crystal; symmetry; theory; remark; effective mass of electrons [mₑ]
Cd3Be3Se2Te4; P3m1, #156; WC; doubtful: the gap is so narrow that the bands may be inverted; 0.09
AlAgSTe; I212121, #24; r2SCAN meta-GGA; -; 0.22
CaLi2Si; F-43m, #216; r2SCAN meta-GGA; -; 0.36
Pb4Mg2TeSSe4; C2/m, #12; HISS; -; 0.21
Sn2BaO3; Imma, #74; DFT (PBEsol); -; 0.24
Na4Ca4AsP3; P-43m; DFT (PBEsol); -; 0.54
NbS2F2; P-1, #2; r2SCAN meta-GGA; -; 2.19
TaYO4; I41/amd, #141; r2SCAN meta-GGA; -; 0.63
LaSr2SbO6; C2/m, #12; TASK; -; 0.61
Sn2HfSSe5; P3m1, #156; DFT-LDA; doubtful: the gap is so narrow that the bands may be inverted; 0.40
ZnBeS2; Pmc21, #26; r²SCAN+SOC; doubtful; 0.39
SnC2N2Te2; P-1; DFT-LDA; doubtful; 1.13
B2PN; P-4m2, #115; r2SCAN meta-GGA; -; 0.31
ordered Mg0.75Zn0.25Se; Cmmm, #65; r2SCAN meta-GGA; -; 0.24
CsB3S5; P1; DFT (PBEsol); -; 1.06
Ag2CaSiS3Se; P1, #1; optPBE-vdW; -; 0.26